DFT results

## BN (space group #42), [100] axis strained uniaxially by -1.2%
DFT (LDA) results
electron band mass: 0.46 m_0